{"formula": "NaHfON", "sg": "P3m1, trigonal", "xc": "HSE06", "computed min. direct gap [eV]": 5.05}
{"formula": "CoCr₂O₇", "sg": "C2, monoclinic", "xc": "r2SCAN+U", "volumetric mass density [g/cm^3]": 3.38, "ΔE vs. competing phases [meV/atom]": 16}